First-principles data

compound & space group & method & net magnetization [μ_B/atom] \\
\hline
trigonal C$_{3}$FSr & P-3m1 & r2SCAN & 0.00 \\